{"compound": "WMo2SnS8", "space_group": "P-6m2", "system": "neutral S-on-Mo antisite, 48-atom cell", "method": "r²SCAN+D3(BJ)", "average outward displacement of the defect's nearest neighbors [Å]": 0.063, "displacement d_max of the most displaced host atom [Å]": 0.170}
{"compound": "Cs2Hg2SnTe4", "space_group": "P-1, no. 2", "system": "neutral Cs vacancy (V(Cs)), periodic cell with 36 atoms", "method": "GGA-PBEsol", "average outward displacement of the defect's nearest neighbors [Å]": -0.020, "displacement d_max of the most displaced host atom [Å]": 0.163}
{"compound": "Hf2SSe3", "space_group": "P3m1, no. 156", "system": "neutral Se antisite on the S site (Se(S)), periodic cell with 24 atoms", "method": "r²SCAN+D3(BJ)", "average outward displacement of the defect's nearest neighbors [Å]": 0.028, "displacement d_max of the most displaced host atom [Å]": 0.030}
{"compound": "CoMo6Ti", "space_group": "C2/m, no. 12", "system": "neutral Mo vacancy (V(Mo)) (next to 1 Co, 10 Mo and 3 Ti), periodic cell with 24 atoms", "method": "r²SCAN", "average outward displacement of the defect's nearest neighbors [Å]": -0.016, "displacement d_max of the most displaced host atom [Å]": 0.073}
{"compound": "Mn5FeGe3", "space_group": "P63/mcm", "system": "neutral Fe vacancy, 36-atom cell", "method": "r²SCAN", "average outward displacement of the defect's nearest neighbors [Å]": -0.127, "displacement d_max of the most displaced host atom [Å]": 0.181}
{"compound": "AgInSr6", "space_group": "C2/m, no. 12", "system": "neutral In antisite on the Sr site (In(Sr)) (13-fold site), periodic cell with 32 atoms", "method": "r²SCAN", "average outward displacement of the defect's nearest neighbors [Å]": -0.107, "displacement d_max of the most displaced host atom [Å]": 0.487}
{"compound": "PdSnTe4", "space_group": "P2/m, no. 10", "system": "neutral Sn antisite on the Te site (Sn(Te)) (7-fold site), periodic cell with 24 atoms", "method": "r²SCAN", "average outward displacement of the defect's nearest neighbors [Å]": -0.039, "displacement d_max of the most displaced host atom [Å]": 0.119}
{"compound": "In5Sn2", "space_group": "C2/m, no. 12", "system": "neutral In vacancy (V(In)) (site 1 of 3), periodic cell with 28 atoms", "method": "r²SCAN", "average outward displacement of the defect's nearest neighbors [Å]": -0.089, "displacement d_max of the most displaced host atom [Å]": 0.389}
{"compound": "WMoSe4", "space_group": "R3m", "system": "neutral Se-on-Mo antisite, 24-atom cell", "method": "r²SCAN+rVV10", "average outward displacement of the defect's nearest neighbors [Å]": 0.100, "displacement d_max of the most displaced host atom [Å]": 0.167}
{"compound": "GeHfO8Sn2", "space_group": "Cmmm, no. 65", "system": "neutral Hf antisite on the Sn site (Hf(Sn)), periodic cell with 24 atoms", "method": "r²SCAN", "average outward displacement of the defect's nearest neighbors [Å]": 0.012, "displacement d_max of the most displaced host atom [Å]": 0.025}
{"compound": "Fe4Ni5Pt3", "space_group": "Pm, no. 6", "system": "neutral Fe vacancy (V(Fe)) (next to 2 Fe, 6 Ni and 4 Pt), periodic cell with 24 atoms", "method": "GGA-PBEsol", "average outward displacement of the defect's nearest neighbors [Å]": -0.018, "displacement d_max of the most displaced host atom [Å]": 0.073}
{"compound": "Al4O7Zn", "space_group": "C2/c, no. 15", "system": "neutral O vacancy (V(O)) (site 2 of 4), periodic cell with 48 atoms", "method": "HSE", "average outward displacement of the defect's nearest neighbors [Å]": -0.145, "displacement d_max of the most displaced host atom [Å]": 0.175}
{"compound": "InN8Sc4Y3", "space_group": "Cm, no. 8", "system": "neutral Sc antisite on the Y site (Sc(Y)) (site 1 of 3), periodic cell with 32 atoms", "method": "r²SCAN", "average outward displacement of the defect's nearest neighbors [Å]": -0.063, "displacement d_max of the most displaced host atom [Å]": 0.075}
{"compound": "PdZn3", "space_group": "C2/m, no. 12", "system": "neutral Pd vacancy (V(Pd)), periodic cell with 32 atoms", "method": "r²SCAN", "average outward displacement of the defect's nearest neighbors [Å]": -0.034, "displacement d_max of the most displaced host atom [Å]": 0.055}
{"compound": "AlAs8Ga3In4", "space_group": "Pm, no. 6", "system": "neutral In vacancy (V(In)) (site 3 of 4), periodic cell with 32 atoms", "method": "r²SCAN", "average outward displacement of the defect's nearest neighbors [Å]": -0.237, "displacement d_max of the most displaced host atom [Å]": 0.415}
{"compound": "W4Mo3", "space_group": "C2/m", "system": "neutral W vacancy (next to 4 Mo and 4 W), 28-atom cell", "method": "r²SCAN", "average outward displacement of the defect's nearest neighbors [Å]": -0.021, "displacement d_max of the most displaced host atom [Å]": 0.031}